Calculated properties

gallium arsenide GaAs, silicon replacing arsenic complexed with selenium replacing arsenic, charge 0, Cs symmetry, local vibrational mode: the highest of 3 by HSE06 at r²SCAN's lattice → harmonic wavenumber (64-site cell, one k-point) 404 cm-1
bare Mo(110), gain peak (mostly the umbrella of CH3 bonded to C) in the infrared difference spectrum (after less before, reacting groups only, field normal to the surface, 20 cm-1 line width) of the step SiH3(NiPr2) → SiH3* + NiPr2*, 1.1 nm² cell by r²SCAN+rVV10 (remark: such values missed their lab check in r2SCAN+rVV10; the product may have lower forms) → harmonic wavenumber 1392 cm-1
hydroxylated (101) face of α-cristobalite SiO2 with 4.9 OH nm⁻² present as single silanols, loss peak (mostly the O-H stretch of weakly hydrogen-bonded OH bonded to Si; the lower in wavenumber of 2 such) in the infrared difference spectrum (after less before, reacting groups only, field normal to the surface, 20 cm-1 line width) of the step O-H* + HfCp2Cl2 → O-Hf(C5H5)2Cl* + HCl, 1.6 nm² surface cell by r²SCAN+rVV10 (remark: such values missed their lab check in r2SCAN+rVV10; the product may have lower forms) → harmonic wavenumber 3697 cm-1
gallium phosphide GaP, oxygen replacing phosphorus complexed with cadmium replacing gallium, charge 0, C3v symmetry, local vibrational mode: the only one, in a phonon gap by RPBE at r²SCAN's lattice (remark: its lab check passed, but had no case like this) → harmonic wavenumber (64-site cell, one k-point) 283 cm-1
(0001)-oriented β-Si3N4 with 6.0 NH2 and 6.0 NH surface species per nm², band of the Si-N stretch of NH2 bonded to Si (mixed with the motion of the slab's own bonds; 2 modes per cell) at the reacting site after the step N-H* + RuCp2 → N-Ru(C5H5)* + CpH, 1.5 nm² surface cell by GGA-PBEsol (remark: such values missed their lab check in r2SCAN+rVV10; the product may have lower forms) → harmonic wavenumber (intensity-weighted mean) 854 cm-1
diamond-cubic Ge (Fd-3m), N on Ge's site next to Sn on Ge's site, at the measured lattice, charge -1, Cs symmetry, local vibrational mode: the 2nd highest of 2 by RPBE (remark: the structure may be metastable in r2SCAN) → harmonic wavenumber (64-site cell, one k-point) 492 cm-1
2H-MoS2 (P63/mmc), fluorine replacing sulfur complexed with carbon replacing sulfur, 2H polytype, at the measured lattice, charge -1, Cs symmetry, local vibrational mode: the 2nd highest of 4 by HSE → harmonic wavenumber 648 cm-1
hydroxylated α-Al2O3(0001) (15.3 bridging OH/nm²), band of the O-H stretch of hydrogen-bonded OH bonded to two Al and Ti (the lower in wavenumber of 2 such; one mode per cell) at the reacting site after the step O-SiMe3* + TiCl4 → O-TiCl3* + SiMe3Cl (earlier: SiMe3(NMe2) binds at O-H and loses NMe2 as HNMe2), 1.4 nm² surface cell by r²SCAN+rVV10 (remark: such values missed their lab check in r2SCAN+rVV10; the product may have lower forms) → harmonic wavenumber 3427 cm-1, harmonic wavenumber with D in place of H 2495 cm-1
zinc-blende ZnSe (F-43m), interstitial H, charge -1, C2v symmetry, local vibrational mode: the 3rd highest of 3, a bend or wag of H across its bonds to Zn and Zn by PBEsol at r²SCAN's lattice (remark: the structure may be metastable in r2SCAN) → harmonic wavenumber (64-site cell, one k-point) 707 cm-1
4H-SiC (P63mc), magnesium replacing silicon, 4H polytype, charge 0, C3v symmetry, local vibrational mode: the 3rd highest of 3, mostly of atoms other than the defect's Mg, degenerate, in a phonon gap by RPBE at r²SCAN's lattice (remark: its lab check passed, but had no case like this) → harmonic wavenumber (96-site cell, one k-point) 646 cm-1
HfO2 (Pca21), C on O's site next to Sc on Hf's site, charge +2, at a 3-fold site of O, C1 symmetry, local vibrational mode: the 2nd highest of 2, an asymmetric O-C-O stretch by PBEsol at r²SCAN's lattice (remark: its lab check passed, but had no case like this) → harmonic wavenumber 919 cm-1
NH2/H-terminated AlN(10-10) (one NH2 on each surface Al, one H on each surface N), band of the bend of NH bonded to three Al (the highest in wavenumber of 4 such; one mode per cell) at the reacting site after the step N-H* + HfCl4 → N-HfCl3* + HCl, 0.9 nm² surface cell by GGA-PBEsol (remark: the product may have lower forms) → harmonic wavenumber 1085 cm-1
gallium nitride GaN, interstitial beryllium complexed with cadmium replacing gallium, charge +1, C1 but nearly Cs symmetry, local vibrational mode: the 3rd highest of 7, in a phonon gap by r²SCAN (remark: its lab check passed, but had no case like this) → harmonic wavenumber 518 cm-1
bare iridium (111) substrate, band of the umbrella of CH3 bonded to Ga (2 modes per cell) at the reacting site after the step GaMe3 → GaMe2* + Me*, 1.0 nm² surface cell by r²SCAN+rVV10 (remark: such values missed their lab check in r2SCAN+rVV10; the product may have lower forms) → harmonic wavenumber (intensity-weighted mean) 1164 cm-1, harmonic wavenumber with D in place of H 895 cm-1
amorphous InGaZnO4 surface model (OH coverage = 6.9 nm⁻²), band of the Si-H stretch of SiH2 bonded to two O (the lower in wavenumber of 2 such; one mode per cell) at the reacting site after the step O-H* + O-SiH2(NHtBu)* → (O)2SiH2* + tBuNH2 (earlier: SiH2(NHtBu)2 binds at O-H and loses NHtBu as tBuNH2), 1.2 nm² surface cell by rev-vdW-DF2 (remark: such values missed their lab check in r2SCAN+rVV10; one small patch, and a learned potential made the glass; the product may have lower forms) → harmonic wavenumber 2043 cm-1
zinc-blende AlAs (F-43m), O on As's site, charge +1, C3v symmetry, local vibrational mode: the highest of 5, 2-fold degenerate by r²SCAN (remark: the structure may be metastable in r2SCAN) → harmonic wavenumber 458 cm-1, harmonic wavenumber (64-site cell, one k-point) 455 cm-1, harmonic wavenumber (¹⁸O in place of ¹⁶O at the defect's O) 440 cm-1
indium phosphide InP, oxygen replacing phosphorus complexed with oxygen replacing phosphorus, charge 0, C2v symmetry, local vibrational mode: the highest of 5, shared by the defect's O and O by RPBE at r²SCAN's lattice → harmonic wavenumber (64-site cell, one k-point) 389 cm-1
tungstenite (WS2) (P63/mmc), sulfur vacancy complexed with carbon replacing sulfur, 2H polytype, at the measured lattice, charge 0, C3v symmetry, local vibrational mode: the 2nd highest of 2 by GGA-PBEsol → harmonic wavenumber 558 cm-1
bare ruthenium (0001) substrate, band of the bend of SiH bonded to three Ru (mixed with the antisymmetric stretch of H bonded to Ru and Si; the 2nd highest in wavenumber of 3 such; one mode per cell) at the reacting site before the step Cl* + SiH3* → SiH3Cl (earlier: SiH3Cl dissociates at its bond to Cl), 1.0 nm² surface cell by rev-vdW-DF2 (remark: such values missed their lab check in r2SCAN+rVV10) → harmonic wavenumber 534 cm-1
bare Co(0001), band of the bend of CH bonded to two C and two Co (the lower in wavenumber of 2 such; one mode per cell) at the reacting site after the step aniline → NHPh* + H* (aniline dissociates at a bond to H), 0.8 nm² cell by rev-vdW-DF2 (remark: such values missed their lab check in r2SCAN+rVV10; the product may have lower forms) → harmonic wavenumber 824 cm-1
magnesium oxide MgO, fluorine replacing oxygen complexed with boron replacing magnesium, charge +2, Cs symmetry, local vibrational mode: the 4th highest of 4 by r²SCAN (remark: its lab check passed, but had no case like this) → harmonic wavenumber 759 cm-1, harmonic wavenumber (¹⁰B in place of ¹¹B at the defect's B) 781 cm-1
otherwise H-terminated Si(001)-2×1, band of the antisymmetric deformation of GeH3 bonded to Sn (mixed with the antisymmetric deformation of GeH3 bonded to Si; 2 modes per cell) at the reacting site after the step Ge2H6(g) → GeH3* + GeH3* (at the two atoms of one dimer (bare Si and bare Sn)), 2.4 nm² surface cell by GGA-PBEsol (remark: the product may have lower forms) → harmonic wavenumber (intensity-weighted mean) 843 cm-1
hexagonal La2O3 (P-3m1), Al on La's site next to N on O's site, charge -1, at a 4-fold site of O, C1 but nearly Cs symmetry, local vibrational mode: the 2nd highest of 4, mainly a stretch of O-Al by PBEsol at r²SCAN's lattice (remark: its lab check passed, but had no case like this) → harmonic wavenumber 604 cm-1
bixbyite In2O3, gallium replacing indium complexed with carbon replacing oxygen, charge +2, C1 symmetry, local vibrational mode: the 3rd highest of 3 found about its light atoms, mainly a stretch of Ga-C by HSE06 at r²SCAN's lattice (remark: its lab check passed, but had no case like this) → harmonic wavenumber 813 cm-1
bare silver (111) substrate, band of the symmetric C-H stretch of CH3 bonded to N (2 modes per cell) at the reacting site after the step SiMe3(NMe2) → SiMe3* + NMe2*, 1.2 nm² surface cell by r²SCAN+rVV10 (remark: such values missed their lab check in r2SCAN+rVV10; the product may have lower forms) → harmonic wavenumber (intensity-weighted mean) 2902 cm-1, anharmonic wavenumber (Morse estimate) 2761 cm-1, harmonic wavenumber with D in place of H 2080 cm-1
Si0.5Ge0.5(100) in which the dimer Si carries OH and the dimer Ge carries H, alternating sides along the row, loss peak (mostly the O-H stretch of OH bonded to Si) in the infrared difference spectrum (after less before, reacting groups only, field normal to the surface, 20 cm-1 line width) of the step O-H* + HfCl4 → O-HfCl3* + HCl, 1.2 nm² surface cell by r²SCAN+rVV10 (remark: one random arrangement of the alloy; the product may have lower forms) → harmonic wavenumber 3802 cm-1
sinoite (Si2N2O), phosphorus replacing silicon complexed with boron replacing silicon, charge 0, C1 symmetry, local vibrational mode: the highest of 2, mainly a stretch of O-P by PBEsol at r²SCAN's lattice (remark: its lab check passed, but had no case like this; may lie within the host's longitudinal optical band) → harmonic wavenumber 1203 cm-1